Computed values

Within r2SCAN, CdMn3N (space group Pm-3m) is found to have a shear modulus of 84 GPa and a Young's modulus of 206 GPa. MnFe3O10P2 (space group P21/c) was studied in r2SCAN+U, where its shear modulus equals 49 GPa and its Young's modulus equals 132 GPa. Within r2SCAN, AlTi4C3 (space group P63/mmc) is found to have a shear modulus of 150 GPa and a Young's modulus of 353 GPa. Ga6Co5 (space group Immm) was studied in r2SCAN, where its shear modulus equals 79 GPa and its Young's modulus equals 201 GPa.